DFT results

Formula & Symmetry & Functional & Result \\
\hline
tetragonal HfPt7Ge2 & I4/mmm & DFT-r2SCAN & quadrupole coupling size (Ge) 1.97 MHz; highest NQR line (Ge) 0.328 MHz \\
orthorhombic K2Cu5Te5 & Cmcm & r2SCAN+rVV10 & states at the Fermi level 0.19 per eV per atom \\
orthorhombic Cr3B4 & Immm & DFT-r2SCAN & mean Bader charge (Cr) 0.96 e; mean Bader charge (B) -0.72 e \\
LiNiPaS3 & P21/m & DFT-r2SCAN & distance to the next valence band 0.00 eV \\